Calculated properties

Within HSE06, the (100) InGaWO6 surface (P-421m) (9.4 Å slab) is found to have a theoretical smallest direct gap of 3.218 eV.
Within HISS+SOC, the (001) TlCO2H surface (Pnna) (11.7 Å slab) is found to have a theoretical smallest direct gap of 4.535 eV.
YGaI4 (C2/m) was studied in rVV10, where its theoretical smallest direct gap equals 1.185 eV.
Within r²SCAN, the (010) surface of RbKS (Pnma) (9.9 Å film) is found to have a theoretical smallest direct gap of 2.212 eV.
Within PBEsol, the (110) Tl5BiSe4 surface (C2/m) (8.3 Å slab) is found to have a theoretical smallest direct gap of 1.331 eV.
the (100) RbCaCl3 surface (P4/mbm) (11.0 Å slab) was studied in PBEsol, where its theoretical smallest direct gap equals 4.910 eV.
Within HSE12s, TiGeO4 (C2/m) is found to have a theoretical smallest direct gap of 5.269 eV.
the (110) Tl2TiCl2Br4 surface (C2/m) (11.5 Å slab) was studied in vdW-DF2, where its theoretical smallest direct gap equals 1.645 eV.
A nanosheet of Mo3S2Se4 (Cm) (number of layers: 2) was studied in LDA, where its theoretical smallest direct gap equals 1.226 eV.
The (010) surface of NaLiTe (Pnma) (9.1 Å film) was studied in r²SCAN, where its theoretical smallest direct gap equals 2.661 eV.
the (110) Sc2InAlN4 surface (P4/mmm) (8.9 Å slab) was studied in HSE06, where its theoretical smallest direct gap equals 1.496 eV.
Within HISS+SOC, the (001) surface of RbTlAu2I4 (I222) (8.7 Å film) is found to have a theoretical smallest direct gap of 3.521 eV.
the (001) wolframite-type MgWO4 surface (P2/c) (9.9 Å slab) was studied in LDA, where its theoretical smallest direct gap equals 3.278 eV. Experimentally, bulk MgWO4 (wolframite, P2/c) has a band gap of 4.06 eV (direct, optical absorption).
the (100) Zn2TaN3 surface (Cmc21) (9.7 Å slab) was studied in HSE06, where its theoretical smallest direct gap equals 3.759 eV.
the (100) Na2BaSiSe4 surface (I-42m) (7.4 Å slab) was studied in HSE06, where its theoretical smallest direct gap equals 3.189 eV.
Within r²SCAN, LaYO2Te (I4mm) is found to have a theoretical smallest direct gap of 2.726 eV.